Calculated properties

| crystal | symmetry | method | theoretical direct band gap [eV] |
|---|---|---|---|
| BeCd3S2Se2 | R3m | evGW0@r2SCAN | 2.006 |